r2SCAN meta-GGA gives the ordered In0.5Ga0.5As (010) surface [Pmc2_1] (7.2 Å thick layer) a conduction band minimum below the vacuum level of 3.8 eV. r2SCAN meta-GGA gives the CuScSe2 (001) surface [C2/m] (11.7 Å thick layer) a conduction band minimum below the vacuum level of 3.8 eV. DFT-LDA predicts that a sheet of GaBNP [C2/m] (2 layers) has a conduction band minimum below the vacuum level of 4.4 eV. HSE06 hybrid DFT predicts that the AsB2P (110) surface [I-42d] (11.5 Å thick layer) has a conduction band minimum below the vacuum level of 4.9 eV. HSE06 hybrid DFT gives the Cl6SrTh (10-10) surface [R-3] (5.9 Å thick layer) a conduction band minimum below the vacuum level of 2.8 eV. GAM predicts that a sheet of SnZnS2 (remark: doubtful) has a conduction band minimum below the vacuum level of 4.0 eV. BEEF-vdW predicts that the ordered Mg0.2Cd0.8S0.4Te0.6 (11-20) surface [R3m] (4.4 Å thick layer) has a conduction band minimum below the vacuum level of 3.8 eV. HSE06 hybrid DFT predicts that the (101) surface of LaAgOSe [P4/nmm] (11.2 Å film) has a conduction band minimum below the vacuum level of 1.5 eV. optB88-vdW predicts that a 2D slab of SiTe3Y [P-31m] (thickness 1 layer) has a conduction band minimum below the vacuum level of 4.8 eV. DFT (PBEsol) gives the BaMgS2 (001) surface [Pnma] (6.9 Å thick layer) a conduction band minimum below the vacuum level of 3.7 eV. DFT (PBEsol) gives the Cd2HgS2Te (100) surface [I-4m2] (6.5 Å thick layer) a conduction band minimum below the vacuum level of 4.4 eV. HISS predicts that an indium-on-tungsten substitution (InW) (6-fold site) in a sheet of STeW (1 of 12 replaced) (remark: doubtful) has a conduction band minimum below the vacuum level of 4.5 eV. r2SCAN meta-GGA predicts that the (010) surface of LiPoO2Br [P21/m] (8.2 Å film) has a conduction band minimum below the vacuum level of 3.5 eV. r2SCAN meta-GGA gives the Pb3Se2Sn2Te3 (100) surface [C2/m] (19.1 Å thick layer) a conduction band minimum below the vacuum level of 4.0 eV. HSE06 hybrid DFT predicts that the Mg2N3Ta (100) surface [Cmc2_1] (15.2 Å thick layer) has a conduction band minimum below the vacuum level of 1.6 eV. HSE06 hybrid DFT predicts that the (101) surface of Cu2ZnBr4 [I-42m] (5.0 Å film) has a conduction band minimum below the vacuum level of 3.0 eV. DFT-LDA predicts that the ordered Cd0.4Hg0.2Zn0.4Se (11-20) surface [R3m] (6.3 Å thick layer) has a conduction band minimum below the vacuum level of 4.4 eV. r²SCAN-L gives the AgFO (010) surface [C2/m] (9.6 Å thick layer) a conduction band minimum below the vacuum level of 5.3 eV. r2SCAN meta-GGA predicts that the As2BaGe (110) surface [I-42d] (7.9 Å thick layer) has a conduction band minimum below the vacuum level of 2.8 eV. r²SCAN+D3(BJ) gives a sheet of Hf3Ti2S4Se6 [Cm] (1 layer) a conduction band minimum below the vacuum level of 5.4 eV. MS0 predicts that a 2D slab of ordered Mg0.5Zn0.5Sn2O3 [Cm] (2-layer) (remark: doubtful) has a conduction band minimum below the vacuum level of 3.4 eV. r2SCAN meta-GGA predicts that the Fr2Se (110) surface [Fm-3m] (6.0 Å thick layer) has a conduction band minimum below the vacuum level of 1.2 eV. r2SCAN meta-GGA gives the In2Te3 (10-11) surface [R-3c] (9.2 Å thick layer) a conduction band minimum below the vacuum level of 4.9 eV. r²SCAN+D3(BJ)-ATM gives the C4Si3Ti (010) surface [Cm] (6.3 Å thick layer) a conduction band minimum below the vacuum level of 3.6 eV.